Calculated properties

At the r2SCAN meta-GGA level, orthorhombic CaY<sub>3</sub>Au<sub>2</sub> (space group Pmc2<sub>1</sub>, no. 26) shows a density of states at the Fermi level with spin-orbit coupling of 0.86 per eV per atom.

At the r2SCAN meta-GGA level, rhombohedral Sc<sub>4</sub>Pd<sub>2</sub>CuGa (space group R-3m, no. 166) shows a spectral position of the reflectivity minimum of 430 nm and a reflectance R(λ<sub>dip</sub>) of 30 %.

According to r²SCAN+rVV10 shifted to the HSE06 gap, monoclinic Ge<sub>2</sub>OF<sub>4</sub> (space group Cc, no. 9) has a direct absorption onset at α = 1 μm⁻¹ of 5.37 eV, a calculated absorption onset energy minus bandgap of 0.22 eV, a direct absorption onset at α = 10 μm⁻¹ of 5.62 eV, a direct absorption coefficient at 589 nm of 0.00 per μm and a maximum theoretical PV efficiency for a 0.5-micrometer-thick absorber (direct absorption only) of 0.0 %.

According to r²SCAN+U, rhombohedral MgNiF<sub>6</sub> (space group R-3, no. 148) has an effective mass of conduction electrons within the a–b plane of 14 mₑ and an effective electron mass in the c direction of 7.0 mₑ.

According to r2SCAN meta-GGA, Sc5Ni4Ga (space group P4/mmm) has a lightness in the CIE L*a*b* color space of 69, an a* coordinate in CIELAB color space of 1, a colour coordinate b* of 0.00 and a chroma (C*<sub>ab</sub>) of 1.

At the r2SCAN meta-GGA level, tetragonal Mg<sub>4</sub>GaSn<sub>4</sub> (space group I4/mmm, no. 139) shows an interband contribution to ε<sub>2</sub> at 3 eV of 8.6 and an interband contribution to ε<sub>2</sub> at 5 eV of 1.8.

At the r²SCAN+rVV10 level, C24H30Ho2O18P6 (space group P-1) shows an elastic constant C<sub>45</sub> of 4.8 GPa, an elastic constant C<sub>46</sub> of -0.9 GPa and an elastic constant C<sub>56</sub> of 1.5 GPa.

At the r²SCAN+rVV10 level, BiSn4Te2Se (space group P2/m) shows a 450 nm reflectance of 74 %, a 550 nm reflectance of 73 %, a 633 nm reflectance of 75 % and a 650 nm reflectance of 75 %.